First-principles data

When Zn2CdK2O4 (space group C2/m) is calculated with r2SCAN shifted to the HSE06 gap, the refractive index at long wavelengths is 1.87, the electronic permittivity is 3.49, the refractive index at 589 nm is 1.93, the birefringence at long wavelengths is 0.074, the birefringence at 589 nm is 0.090 and the onset of direct absorption at 1 per μm is 3.22 eV.

We ran r²SCAN on B2 AlRh and found that its absorption of a small sphere in water (400 to 700 nm) is 17 μm²/μm³ and its absorption of a small sphere in water (700 to 1350 nm) is 7.5 μm²/μm³.

When ZrPd5Pt6 (space group Immm) is calculated with r²SCAN, the mean Bader basin volume (Zr) is 11.3 Å³, the mean Bader basin volume (Pd) is 14.5 Å³ and the mean Bader basin volume (Pt) is 17.0 Å³.

When C8H7IO3 (space group P-1) is calculated with r2SCAN+rVV10, the mean Bader basin volume (C) is 9.9 Å³, the mean Bader basin volume (H) is 5.1 Å³, the mean Bader basin volume (O) is 15.2 Å³ and the mean Bader basin volume (I) is 49.9 Å³.